crystal & symmetry & case & method & result \\
\hline
(010)-oriented Fe5As surface & Cmmm, No. 65 & 11.8 Å thin film & r²SCAN & total magnetic moment per atom 2.31 μ_B/atom \\
Ti2Se3 & R-3c & - & MACE-MPA-0 (machine-learned potential) & volume 20.9 A^3/atom \\